| Compound | Symmetry | System | Theory | Largest magnetic moment on any atom calculated with PBEsol+U+V [μ_B] |
|---|---|---|---|---|
| VCO3 | #167 | element: V | PBEsol+U+V (U and V by linear response) | 2.31 |